First-principles data

According to rev-vdW-DF2//r2SCAN+rVV10, the etch step CHF3(g) → CHF2 (on 3 Ti) + F (on 3 Ti) (CHF3 breaking its C-F bond) on clean TiN(111) surface with titanium termination (0.93 nm² supercell) (remark: not checked against measurements; its electronic state is in doubt; r2SCAN+rVV10's magnetism here may be an artefact) has an Ea from the adsorbed state of 0.37 eV, an apparent activation barrier relative to the separated reactants of 0.21 eV, an Ea,rev of 3.75 eV and an overall energy barrier (largest energy rise from any state to any later state) of 0.37 eV.

At the HSE06 on r2SCAN geometries level, an O atom (bonded to 3 In; 2.46 Å from the defect) at an O vacancy (charge +2; the missing O was bonded to 3 In and 1 Ga; nearest metals In at 2.4 Å, In at 2.5 Å, In at 2.5 Å, Ga at 2.5 Å and Ga at 3.2 Å) in amorphous In-Ga-Zn oxide (In:Ga:Zn = 1:4:1) (remark: such values missed their lab check; a learned potential made the glass; includes a lasting rearrangement of the glass) shows a NQCC C_Q for ¹⁷O of 5.66 MHz.

At the DFT (r2SCAN) level, an O atom (bonded to 4 Zn; 2.80 Å from the defect) at an O vacancy holding one H (charge +1; as H on metal; the missing O was bonded to 2 Ga and 2 Zn; nearest metals Zn at 1.8 Å, Ga at 1.9 Å, Ga at 2.4 Å, Zn at 2.4 Å and Ga at 3.5 Å) in amorphous In-Ga-Zn-O (In:Ga:Zn = 1:3:6) (remark: not checked against measurements; a learned potential made the glass; without the cell's charged background, about 0.2 eV higher per unit of positive charge; with the core hole its sign may differ) shows an O 1s XPS binding energy shift (initial-state approximation) referenced to the mean of all O sites in the defect-free film of 0.08 eV and an initial-state contribution to the O 1s binding energy shift, referenced to the same atom with no defect present of 0.02 eV.

At the RPBE level, an O vacancy near the interface of amorphous HfO2 on amorphous SiO2 (model 2) (5.4 Å into the amorphous HfO2 from interface 1, total charge 0, reaction: among the atoms of the O vacancy + H2, a step that breaks Hf-H, Hf-H, Hf-H and Hf-O and forms Hf-H, Hf-H, Hf-O, Hf-H and Hf-O) (remark: one path at one site in one model; not checked against measurements) shows an EIS relative to neutral site + H2(g) of -0.95 eV and a formation energy of the final state from the neutral site and gas-phase H2 of -0.93 eV.